We ran r2SCAN on a Zn atom (bonded to 4 O; 2.99 Å from the defect) at an O vacancy (charge +2; the missing O was bonded to 1 Ga and 2 Zn; nearest metals Zn at 2.4 Å, Ga at 2.4 Å, Zn at 3.0 Å, Zn at 3.2 Å and Zn at 3.5 Å) in amorphous Ga-Zn oxide (Ga:Zn = 1:2) (remark: such values missed their lab check; a learned potential made the glass) and found that its ⁶⁷Zn quadrupolar coupling constant C_Q is 34.5 MHz and its asymmetry parameter η of the electric field gradient tensor is 0.85. When a Zn atom (bonded to 4 O; 2.95 Å from the defect) at an O vacancy (charge 0; the missing O was bonded to 2 Ga and 1 Zn; nearest metals Ga at 1.6 Å, Zn at 1.7 Å, Ga at 2.8 Å, Zn at 3.0 Å and Ga at 3.2 Å) in amorphous Ga-Zn-O with Ga:Zn = 1:1 is calculated with HSE06 on r2SCAN geometries (remark: such values missed their lab check; a learned potential made the glass), the ⁶⁷Zn quadrupolar coupling constant C_Q is 14.4 MHz. We ran HSE06 on r2SCAN geometries on a Zn atom (bonded to 4 O; 2.49 Å from the defect) at interstitial H (charge -1; as a hydroxyl; nearest metals In at 2.5 Å, Zn at 2.5 Å, In at 2.6 Å, In at 2.7 Å and In at 3.0 Å) in amorphous In-Zn-O with In:Zn = 2:1 (remark: such values missed their lab check; a learned potential made the glass; it may ionize in a larger cell; metals trap two of the electrons, and in HSE06 such forms are almost never as stable as charge +1) and found that its ⁶⁷Zn quadrupolar coupling constant C_Q is 14.7 MHz. When a Zn atom (bonded to 4 O; 2.40 Å from the defect) at interstitial H (charge +1; as a hydroxyl; nearest metals Zn at 2.2 Å, Zn at 2.3 Å, Zn at 2.4 Å, Zn at 2.5 Å and Zn at 2.6 Å) in amorphous In-Zn-O with In:Zn = 1:5 is calculated with HSE06 on r2SCAN geometries (remark: such values missed their lab check; a learned potential made the glass), the ⁶⁷Zn quadrupolar coupling constant C_Q is -20.1 MHz. We ran LAK on r2SCAN geometries on a Zn atom (neighbours O at 1.95, 1.98 and 1.99 Å; H at 1.67 Å; nearest metal Zn at 3.00 Å; 1.67 Å from the defect) at an O vacancy holding one H (charge +1; as H on metal; the missing O was bonded to 1 In and 3 Zn; nearest metals Zn at 1.9 Å, Zn at 2.0 Å, In at 2.3 Å, Zn at 2.6 Å and Zn at 3.4 Å) in amorphous In-Zn-O with In:Zn = 1:2 (remark: such values missed their lab check; a learned potential made the glass) and found that its ⁶⁷Zn quadrupolar coupling constant C_Q is -7.7 MHz and its asymmetry parameter η of the electric field gradient tensor is 0.43. We ran HSE06 on r2SCAN geometries on a Zn atom (neighbours O at 1.86, 1.93, 2.05 and 2.08 Å; nearest metal In at 2.84 Å; 2.71 Å from the defect) at an O vacancy (charge +2; the missing O was bonded to 2 Ga and 2 Zn; nearest metals Ga at 1.7 Å, Zn at 2.1 Å, Ga at 2.5 Å, Zn at 2.7 Å and Ga at 3.1 Å) in amorphous InGaZnO4 of low density (4.75 g/cm³) (remark: such values missed their lab check; a learned potential made the glass; includes a lasting rearrangement of the glass) and found that its ⁶⁷Zn quadrupolar coupling constant C_Q is -27.5 MHz and its asymmetry parameter η of the electric field gradient tensor is 0.64. We ran LAK on r2SCAN geometries on a Zn atom (bonded to 4 O; 3.50 Å from the defect) (the lower in coupling of 2 such) at an O vacancy with one H 3.8 Å away (charge -1; as H on metal; the missing O was bonded to 3 Ga; the metals nearest to the vacant site are Ga at 1.4 Å, In at 2.1 Å, Zn at 2.4 Å, Ga at 3.3 Å and Ga at 3.4 Å) in amorphous indium gallium zinc oxide with an atomic ratio of In:Ga:Zn = 1:3:2 (remark: such values missed their lab check; a learned potential made the glass; metals trap two of the electrons, and in HSE06 such forms are almost never as stable as charge +1) and found that its ⁶⁷Zn quadrupolar coupling constant C_Q is 14.6 MHz. We ran r2SCAN on a Zn atom (bonded to 4 O at 1.99 to 2.02 Å) in amorphous Ga-Zn-O with Ga:Zn = 1:5 (quenched structure 4, no defects) (remark: such values missed their lab check; a learned potential made the glass) and found that its ⁶⁷Zn quadrupolar coupling constant C_Q is -8.0 MHz and its asymmetry parameter η of the electric field gradient tensor is 0.68. We ran HSE06 on r2SCAN geometries on a Zn atom (bonded to 4 O; 3.99 Å from the defect) at interstitial H (charge +1; as a hydroxyl; nearest metals Ga at 2.4 Å, Ga at 2.5 Å, Zn at 2.6 Å, Zn at 2.7 Å and Ga at 2.9 Å) in amorphous In-Ga-Zn oxide (In:Ga:Zn = 1:3:6) (remark: such values missed their lab check; a learned potential made the glass) and found that its ⁶⁷Zn quadrupolar coupling constant C_Q is -23.5 MHz. We ran HSE06 on r2SCAN geometries on a Zn atom (bonded to 4 O; 2.48 Å from the defect) at an O vacancy holding two H (charge +2; as one H on metal and a hydroxyl; the missing O was bonded to 3 In and 1 Zn; nearest metals In at 2.0 Å, Zn at 2.3 Å, In at 2.4 Å, In at 2.8 Å and Zn at 2.8 Å) in amorphous In-Ga-Zn oxide (In:Ga:Zn = 2:1:3) (remark: such values missed their lab check; a learned potential made the glass) and found that its ⁶⁷Zn quadrupolar coupling constant C_Q is 18.4 MHz. We ran HSE06 on r2SCAN geometries on a Zn atom (bonded to 4 O; 3.98 Å from the defect) at interstitial H (charge +1; as a hydroxyl; nearest metals Ga at 2.3 Å, Ga at 2.6 Å, Ga at 2.7 Å, Ga at 3.1 Å and Ga at 3.3 Å) in amorphous Ga-Zn-O with Ga:Zn = 2:1 (remark: such values missed their lab check; a learned potential made the glass; includes a lasting rearrangement of the glass; the sign means little, as η is near 1) and found that its ⁶⁷Zn quadrupolar coupling constant C_Q is -14.0 MHz. We ran r2SCAN on a Zn atom (bonded to 4 O; to 5 O without the defect; 2.27 Å from the defect) at an O vacancy holding one H (charge -1; as H on metal; the missing O was bonded to 2 Ga and 2 Zn; nearest metals Zn at 1.3 Å, Ga at 1.9 Å, Ga at 2.4 Å, Zn at 2.5 Å and Zn at 2.9 Å) in amorphous In-Ga-Zn oxide (In:Ga:Zn = 1:1:4) (remark: such values missed their lab check; a learned potential made the glass; metals trap two of the electrons, and in HSE06 such forms are almost never as stable as charge +1) and found that its ⁶⁷Zn quadrupolar coupling constant C_Q is 14.0 MHz and its asymmetry parameter η of the electric field gradient tensor is 0.56.